CaGaAlSe2S2 [P21, #4], +1.6% biaxial strain in the (010) plane by DFT-PBEsol (remark: doubtful) => mean electronic relative permittivity 5.651, long-wavelength refractive index (mean over directions) 2.377
CrB-type scandium monosilicide, -3% uniaxial strain along [010], other dimensions held by GAM => lowest optical phonon at the zone centre (negative if imaginary) 234.9 cm⁻¹
Ba2GaNbO6 [Fm-3m, #225], +3% biaxial strain in the (111) plane by r2SCAN+D3(BJ)-ATM (remark: without LO-TO splitting) => top optical phonon 727 cm-1
PdSn2 [Fm-3m, #225], -3% uniaxial strain along [001] by DFT-HSE06 => lowest optical phonon at the zone centre (negative if imaginary) 123.6 cm⁻¹
Be2Cd2ZnHgS6 [Cm, #8], +0.75% shear strain between [100] and [010] by DD-r2SCANH => calculated smallest direct gap 2.803 eV
Ti4TaRu3Al2 [P4mm] by DFT-r2SCAN => calculated band gap 0.00 eV
PdNi2Sn [P4/mmm, #123] by LDA (VWN) (remark: doubtful: the average over energy may be far from the value at the Fermi level itself, and can even change the other way) => density of states within about 0.2 eV of the Fermi level 0.595 states/eV per atom
Hg3NBr3 [Pm] by AM05 => shear modulus (Hill average) 8.44 GPa, Young's modulus (Hill average) 22.89 GPa, Poisson's ratio (Hill average) 0.357, longitudinal speed of sound in a polycrystal 2.200 km/s, transverse speed of sound in a polycrystal 1.038 km/s